When the H-B pair (H_i–B_Si) in 4H-SiC (4H polytype, charge -1, spin 1/2, on the hexagonal site of Si, about C3v symmetry, nucleus: Si with 4 C at 1.87 to 1.91 Å, 2.55 Å from the atom with the most spin, mean of 3 alike) is calculated with DFT-HSE06 (remark: the isotropic part lacks core polarization), the ²⁹Si isotropic hyperfine coupling constant is -26.7 MHz and the anisotropic part b of the silicon-29 hyperfine interaction (where A∥ = a + 2b) is -1.93 MHz.
When interstitial Nb in diamond cubic Si (Fd-3m) (charge +2, spin 3/2, about Td symmetry, nucleus: Si with 4 Si at 2.34 to 2.36 Å, 4.83 Å from the atom with the most spin, mean of 4 alike) is calculated with DFT-HSE06 (remark: sensitive to the k-mesh; rough, as it's sensitive to the k-mesh; the isotropic part lacks core polarization), the ²⁹Si isotropic hyperfine coupling constant is -9.12 MHz and the anisotropic part b of the silicon-29 hyperfine interaction (where A∥ = a + 2b) is -1.45 MHz.
When N on O's site next to interstitial F in α-quartz SiO2 (P3221) (charge -1, spin 1/2, about C1 symmetry, nucleus: Si with 3 O at 1.66 to 1.72 Å, 1 F at 1.72 Å and 1 N at 1.73 Å, 1.73 Å from the atom with the most spin) is calculated with PBEsol on HSE06 geometries (remark: the isotropic part lacks core polarization), the ²⁹Si isotropic hyperfine coupling constant is 31.1 MHz and the anisotropic part b of the silicon-29 hyperfine interaction (where A∥ = a + 2b) is -0.99 MHz.
When interstitial Ti in β-Si3N4 (P63/m) (charge +1, spin 3/2, about S6 symmetry, nucleus: Si with 4 N at 1.73 to 1.74 Å, 5.75 Å from the atom with the most spin, mean of 6 alike) is calculated with r2SCAN on HSE06 geometries (remark: the isotropic part lacks core polarization), the ²⁹Si isotropic hyperfine coupling constant is -0.47 MHz and the anisotropic part b of the silicon-29 hyperfine interaction (where A∥ = a + 2b) is -0.10 MHz.
When O on N's site next to interstitial H in Si2N2O (Cmc21) (charge +1, spin 1/2, about C1 symmetry, nucleus: Si with 1 O at 1.62 Å and 3 N at 1.72 to 1.73 Å, 2.85 Å from the atom with the most spin) is calculated with PBEsol on HSE06 geometries (remark: this charge is never the stable one; the isotropic part lacks core polarization), the ²⁹Si isotropic hyperfine coupling constant is -0.91 MHz and the anisotropic part b of the silicon-29 hyperfine interaction (where A∥ = a + 2b) is -0.56 MHz.